Simulation summary

| formula | system | method | remark | Hirshfeld (stockholder) charge of iridium in the product [e] |
|---|---|---|---|---|
| gas-phase reaction of IrH(CO)₃ with HCl giving the oxidative-addition product IrH₂Cl(CO)₃ | - | ωB97X-D3(BJ) | - | 0.06 |
| the gas-phase oxidative addition IrCl(CO)3 + HCl → IrHCl2(CO)3 | - | ωB97X-D3(BJ) | the path may end in a higher isomer of the product | 0.15 |
| gas-phase reaction of Ir(CH₂CHCH₂)(CO)₂ with NH₃ giving the oxidative-addition product IrH(CH₂CHCH₂)(NH₂)(CO)₂ | - | ωB97X-D3(BJ) | a species has a lower, rearranged form | 0.17 |
| gas-phase oxidative addition Ir(MeCp) + SiH2Cl2 → Ir(SiH2Cl)(MeCp)Cl | - | ωB97X-D3(BJ) | - | 0.12 |
| gas-phase oxidative addition of SiH₄ to Ir(acac)(CO) to give IrH(SiH₃)(acac)(CO) | acac: acetylacetonate | ωB97X-D3(BJ) | - | 0.13 |
| gas-phase oxidative addition of CH₃OH to Ir(acac)(CO) to give IrH(CH₃O)(acac)(CO) | acac: acetylacetonate | ωB97X-D3(BJ) | - | 0.31 |
| the gas-phase oxidative addition IrH(CO)3 + SiH2Cl2 → IrH2(SiHCl2)(CO)3 | - | ωB97X-D3(BJ) | - | -0.03 |
| gas-phase oxidative addition Ir(EtCp) + HCl → IrH(EtCp)Cl | - | ωB97X-D3(BJ) | - | 0.14 |
| gas-phase oxidative addition Ir(EtCp) + NH3 → IrH(EtCp)(NH2) | - | ωB97X-D3(BJ) | - | 0.11 |
| gas-phase oxidative addition IrCp(CO) + NH3 → IrH(NH2)Cp(CO) | - | ωB97X-D3(BJ) | - | 0.18 |
| the gas-phase oxidative addition Ir(acac)(CO)2 + SiH2Cl2 → IrH(SiHCl2)(acac)(CO)2 | acac: acetylacetonate | ωB97X-D3(BJ) | - | 0.12 |
| gas-phase oxidative addition Ir(acac)(cod) + H2O → IrH(acac)(cod)(OH) | acac: acetylacetonate, cod: 1,5-cyclooctadiene | ωB97X-D3(BJ) | - | 0.34 |